PET-MAD-S 1.6 (machine-learned potential) run on CdZn3S3Te in P3m1, no. 156, -0.75% strain applied along the [1-100] axis finished: V/N = 23.1 Å³ per atom
PET-OMAD-S (machine-learned potential) run on AlGa3Te6 (aluminum gallium telluride) in P1, no. 1 finished: Hill-averaged shear modulus G_H = 18.39 GPa, Hill-averaged Young's modulus = 44.81 GPa, Poisson's ratio from the Hill-averaged bulk and shear moduli = 0.218, polycrystalline longitudinal sound velocity = 3.068 km s⁻¹, aggregate shear-wave velocity V_S = 1.841 km s⁻¹, Debye temperature Θ_D from the average sound velocity = 193.8 K
r2SCAN run on intermetallic MoMnAl in I4mm, no. 107 finished: V/N = 13.3 Å³ per atom
AM05+U+SOC run on CuSiSO2 in Pmc21, at 4 GPa finished: density of states within about 0.2 eV of the Fermi energy = 0.286 states/eV per atom, maximum atom-resolved spin moment = 0.235 Bohr magnetons, maximum absolute local orbital moment = 0.041 Bohr magnetons
EV93 run on LiBaAs (lithium barium arsenide) in P6_3/mmc, no. 194 finished: hole eff. mass (directional harmonic avg.) = 0.322 m_0
r²SCAN+SOC run on intermetallic PtPd2Al in Fmmm, no. 69 finished: E_f = -0.66 eV atom⁻¹
r²SCAN+rVV10 run on Ga3AlPAs3 in Pmm2, no. 25 finished: calculated band gap = 1.46 eV
r2SCAN run on Zr2Cu2GeSiAs2 in P-4m2, no. 115 finished: calculated band gap = 0.00 eV
PBEsol run on CsNa2Sb (cesium sodium antimonide) in R-3m, no. 166 (remark: without LO-TO splitting) finished: highest Γ-point phonon frequency = 177 cm⁻¹
r2SCAN run on intermetallic CoPt4 in I4/m, no. 87 finished: min. optical phonon freq. at Γ (imag. as negative) = 103.2 cm⁻¹
PBEsol run on HfSi2C3 in P3m1, no. 156 finished: E_f = -0.11 eV atom⁻¹
PBEsol run on CuAu-ordered InGaP2 in P-4m2, no. 115 finished: V/N = 22.6 Å³ per atom